Calculated properties

compound & symmetry & system & theory & net spin magnetization summed over all N sites [electrons] & net spin magnetization summed over all Si sites [electrons] \\
\hline
β-Si3N4 & P63/m & interstitial Si, charge -3, spin 1/2, about C3h symmetry & DFT-HSE06 & 0.29 & 0.71 \\